DFT results

According to r²SCAN ΔSCF, an In atom (neighbours O at 2.04, 2.04, 2.05 and 2.10 Å; nearest metal Ga at 3.04 Å) in low-density amorphous InGaZnO₄ (5.24 g/cm³) (defect-free, quenched sample 8) (remark: not checked against measurements; a learned potential made the glass) has a core-level In 3d binding-energy shift (relative to its element's mean in the defect-free film) of 0.01 eV.